crystal; symmetry; system; method; remark; result
oxygen interstitial (O_i) in a-In-Ga-Zn-O with In:Ga:Zn = 2:3:1; -; site whose relaxed q = 0 state is a peroxy group, bonds in Å: first O to Ga 2.09, In 2.26 and In 2.42, second O to In 2.18 and 2.28; HSE06 (relaxed in HSE06); "a learned potential made the glass; not checked against measurements, and a related check on crystals missed; one site in one model; includes a lasting rearrangement of the glass; a lower form of another sort isn't counted"; "(0/1-) thermodynamic transition level below the conduction band edge 0.77 eV; (1-/2-) thermodynamic transition level below the conduction band edge 1.75 eV; (0/1-) thermodynamic transition level above the valence band edge 2.13 eV; (1-/2-) thermodynamic transition level above the valence band edge 1.15 eV"
O interstitial in amorphous Ga-Zn-O (Ga:Zn = 1:2); -; site adopting a peroxide structure at charge 0, where one O sits 1.94 and 1.94 Å from two Ga and the other 2.05 and 2.06 Å from two Zn; HSE06 (relaxed in HSE06); "a learned potential made the glass; not checked against measurements, and a related check on crystals missed; one site in one model"; "(0/1-) thermodynamic transition level below the conduction band edge 1.49 eV; (0/1-) thermodynamic transition level above the valence band edge 1.32 eV"
Cl on O's site in amorphous InGaZnO4 of low density (5.53 g/cm³); -; at an O site originally bonded to Ga at 1.85 Å, Zn at 1.93 Å, In at 2.14 Å; HSE06 (relaxed in HSE06); "a learned potential made the glass; not checked against measurements; one site in one model; one of its charges may have a lower form; the ion has left its site, so it's more like an interstitial near a neutral vacancy; includes a lasting rearrangement of the glass"; (1+/1-) thermodynamic transition level below the conduction band edge -0.34 eV
2H-molybdenum disulfide; P6₃/mmc; Br_S; HSE06; this method missed its lab check; (1+/0) thermodynamic transition level below the conduction band edge 0.48 eV
missing oxygen atom in the amorphous In₂O₃ network; -; 180-atom supercell, sample 1; HISS; "a learned potential made the glass; not checked against measurements"; EC − ε(+2/0) with each charge state at its lowest-energy site -0.50 eV
H interstitial in amorphous In-W-O (In:W = 5:1); -; 165-atom supercell, sample 4; DD-PBE0; "a learned potential made the glass; not checked against measurements"; "(+1/-1) CTL below the CBM (minimum-energy site for each charge, hydridic H only at -1) -0.41 eV; EC − ε(+1/-1) with each charge state at its lowest-energy site 0.13 eV"
O interstitial in amorphous Ga-Zn-O (Ga:Zn = 2:1); -; at a site where it rests at charge 0 as a peroxide ion, with O bonded to Ga at 1.89 Å, Ga at 2.00 Å, Zn at 2.45 Å, and O bonded to Zn at 1.97 Å, Ga at 2.07 Å; r2SCAN; "a learned potential made the glass; not checked against measurements, and a related check on crystals missed; a single hole may be bound too weakly; one site in one model"; "(0/1-) thermodynamic transition level below the conduction band edge 1.12 eV; (0/1-) thermodynamic transition level above the valence band edge 0.92 eV"
interstitial molecular O₂ in amorphous gallium zinc oxide (Ga:Zn = 1:1); -; located by a void, where at net charge 0 it sits as triplet molecular O₂, one end forming a 2.33 Å Zn–O bond and the other O free of metal bonds; HSE06; "a learned potential made the glass; not checked against measurements, and a related check on crystals missed; one site in one model; includes a lasting rearrangement of the glass"; "(0/2-) thermodynamic transition level below the conduction band edge 1.11 eV; (1-/2-) thermodynamic transition level below the conduction band edge 0.82 eV"